Simulation summary

| compound | space group | case | theory | remark | result |
|---|---|---|---|---|---|
| 4H-carborundum | - | O_i-B_C, 4H polytype, charge -1, on the C site with 4 Si at 1.89 Å, atom: B with 1 O at 1.43 Å and 3 Si at 1.89 to 1.90 Å, part of the defect | HSE06 ΔSCF on r²SCAN geometries | such values missed their lab check, which had only other elements | B 1s core-level shift with respect to B_Si in the -1 charge state -3.16 eV |
| boron nitride | F-43m | Ti_B, charge +1, atom: B with 4 N at 1.53 to 1.57 Å, 2.6 Å from the defect | PBEsol ΔSCF on r²SCAN geometries | such values missed their lab check, which had only other elements | B 1s core-level binding energy shift from the defect-free crystal 0.79 eV |